| formula | system | functional | remark | initial-state part of the S 2p shift (relative to the same atom without the defect) [eV] | final-state (screening) part of the S 2p shift (relative to the same atom without the defect) [eV] |
|---|---|---|---|---|---|
| amorphous Al2O3 on single-layer MoS2 | S atom (bonded to 3 Mo at 2.36 to 2.37 Å; 3.2 Å from the defect's centre; 1.4 Å into the monolayer MoS2 from the other interface) at an S vacancy (charge -2; spin moment 2 μB; 1.6 Å into the monolayer MoS2 from the interface) in a stack | PBEsol ΔSCF on HSE06+D3(BJ) geometries | atoms' shifts narrowly missed their lab check; one small model of the interface | -1.17 | 0.16 |